Computed values

* orthorhombic Ir<sub>4</sub>TiHf<sub>3</sub> (space group Imm2): PBEsol density of states N(E) averaged over approximately E<sub>F</sub> ± 0.4 eV 0.681 states/eV per atom, G<sub>Hill</sub> 57.46 GPa, Young's modulus (Voigt–Reuss–Hill average) 158.5 GPa, maximum zone-centre phonon frequency ω<sub>max</sub> of the modelled cell 240.4 cm-1, alloy formation enthalpy from the Cmmm parent compounds TiIr and HfIr 22.28 meV per atom, ν<sub>H</sub> 0.379
* Ba2LaLuPd4P4 (space group C2/m): r2SCAN+SOC density of states N(E) averaged over approximately E<sub>F</sub> ± 0.4 eV 0.274 states/eV per atom
* orthorhombic Al<sub>2</sub>Co<sub>2</sub>Ta (space group Fmmm): HSE06 density of states N(E) averaged over approximately E<sub>F</sub> ± 0.4 eV 0.278 states/eV per atom, spin polarization near the Fermi level -11.40 %, maximum local spin moment 1.812 μB
* trigonal Ni<sub>9</sub>PtMn<sub>2</sub> (space group P-3m1): HSE12 density of states N(E) averaged over approximately E<sub>F</sub> ± 0.4 eV 0.238 states/eV per atom, spin polarization near the Fermi level -30.85 %, maximum local spin moment 4.071 μB, alloy formation enthalpy from the Pm-3m parent compounds MnNi<sub>3</sub> and PtNi<sub>3</sub> -4.093 meV per atom
* trigonal W<sub>2</sub>TaN<sub>3</sub> (space group P31m): HSE06 density of states N(E) averaged over approximately E<sub>F</sub> ± 0.4 eV 0.367 states/eV per atom
* orthorhombic GaInW<sub>2</sub>O<sub>8</sub> (space group Imm2), external pressure of 4.5 GPa: LAK density of states N(E) averaged over approximately E<sub>F</sub> ± 0.4 eV 0.437 states/eV per atom
* trigonal Bi<sub>2</sub>FeBa<sub>3</sub>O<sub>9</sub> (space group P-3m1): HSE06 density of states N(E) averaged over approximately E<sub>F</sub> ± 0.4 eV 0.061 states/eV per atom, spin polarization near the Fermi level -38.20 %, maximum local spin moment 4.115 μB
* tetragonal CSi<sub>11</sub> (space group P-4m2): LDA density of states N(E) averaged over approximately E<sub>F</sub> ± 0.4 eV 0.057 states/eV per atom
* HfZrTi2Ge2Si6 (space group C2): HSE06 density of states N(E) averaged over approximately E<sub>F</sub> ± 0.4 eV 0.274 states/eV per atom, maximum zone-centre phonon frequency ω<sub>max</sub> of the modelled cell 398.8 cm-1, alloy formation enthalpy from the C2 parent compounds HfTiGeSi<sub>3</sub> and ZrTiGeSi<sub>3</sub> 0.014 meV per atom
* tetragonal GaCoFe<sub>4</sub> (space group P4/mmm): LDA density of states N(E) averaged over approximately E<sub>F</sub> ± 0.4 eV 1.038 states/eV per atom, spin polarization near the Fermi level -31.24 %, maximum local spin moment 2.553 μB
* orthorhombic InZn<sub>2</sub>AuLa (space group F222): SG4 density of states N(E) averaged over approximately E<sub>F</sub> ± 0.4 eV 0.628 states/eV per atom
* tetragonal V<sub>2</sub>Ta<sub>2</sub>Si<sub>4</sub>SbP<sub>3</sub> (space group I4mm): LAK density of states N(E) averaged over approximately E<sub>F</sub> ± 0.4 eV 0.231 states/eV per atom
* monoclinic AgCu<sub>2</sub>Ni<sub>9</sub> (space group C2/m): PBEsol (remark: doubtful: it relaxed to a cell whose proportions differ from the given one's by over 8%) density of states N(E) averaged over approximately E<sub>F</sub> ± 0.4 eV 1.292 states/eV per atom, spin polarization near the Fermi level -58.74 %, G<sub>Hill</sub> 82.36 GPa, Young's modulus (Voigt–Reuss–Hill average) 217.8 GPa, maximum zone-centre phonon frequency ω<sub>max</sub> of the modelled cell 300.7 cm-1, maximum local spin moment 0.673 μB
* Ti4NbMo3C4 (space group R3m): HSE06 density of states N(E) averaged over approximately E<sub>F</sub> ± 0.4 eV 0.555 states/eV per atom
* Ta3ZrTi2N6 (space group P4/mmm): HSE06 density of states N(E) averaged over approximately E<sub>F</sub> ± 0.4 eV 0.347 states/eV per atom
* Ba10CaLa (space group I4/mmm): r2SCAN+SOC density of states N(E) averaged over approximately E<sub>F</sub> ± 0.4 eV 1.455 states/eV per atom
* RuGe (space group Pnma): PBEsol density of states N(E) averaged over approximately E<sub>F</sub> ± 0.4 eV 0.776 states/eV per atom, maximum zone-centre phonon frequency ω<sub>max</sub> of the modelled cell 276.7 cm-1
* Cr3Mo2WB6 (space group C2), on the lattice of Ta3Mo2WB6: LAK density of states N(E) averaged over approximately E<sub>F</sub> ± 0.4 eV 0.626 states/eV per atom
* orthorhombic Al<sub>3</sub>Au<sub>5</sub>CoZr<sub>3</sub> (space group Imm2): HSE06 density of states N(E) averaged over approximately E<sub>F</sub> ± 0.4 eV 0.262 states/eV per atom
* Mg6La4CuAg (space group Fmm2): AM05 density of states N(E) averaged over approximately E<sub>F</sub> ± 0.4 eV 0.814 states/eV per atom
* tetragonal Al<sub>6</sub>Co<sub>4</sub>NbTa (space group I4/mmm): optB86b-vdW density of states N(E) averaged over approximately E<sub>F</sub> ± 0.4 eV 0.532 states/eV per atom
* 1T-vanadium disulfide: optB88-vdW density of states N(E) averaged over approximately E<sub>F</sub> ± 0.4 eV 0.654 states/eV per atom, spin polarization near the Fermi level 12.53 %, maximum local spin moment 0.593 μB
* tetragonal Al<sub>6</sub>RhNi<sub>3</sub>Nb<sub>2</sub> (space group I4mm), external pressure of 5 GPa: r2SCAN+rVV10 density of states N(E) averaged over approximately E<sub>F</sub> ± 0.4 eV 0.440 states/eV per atom
* orthorhombic InCuAuY (space group Imm2): r²SCAN density of states N(E) averaged over approximately E<sub>F</sub> ± 0.4 eV 0.361 states/eV per atom, maximum zone-centre phonon frequency ω<sub>max</sub> of the modelled cell 173.7 cm-1